First-principles data

An In atom (with a share of the trapped electrons; neighbours O at 2.18, 2.24, 2.40, 2.44 and 2.44 Å; nearest metal Ga at 2.64 Å; 4.46 Å from the defect) at interstitial H (charge -1; as a hydroxyl; nearest metals Ga at 2.4 Å, Zn at 2.6 Å, Ga at 2.6 Å, In at 2.7 Å and In at 2.9 Å) in InGaZnO4 (amorphous, quench rate = 3 K/ps) was studied in r²SCAN (remark: such values missed their lab check, which had only other elements; a learned potential made the glass; metals trap two of the electrons, and in HSE06 such forms are almost never as stable as charge +1; includes a lasting rearrangement of the glass), where its quadrupole coupling C_Q of ¹¹⁵In equals -388 MHz and its field-gradient asymmetry η equals 0.17.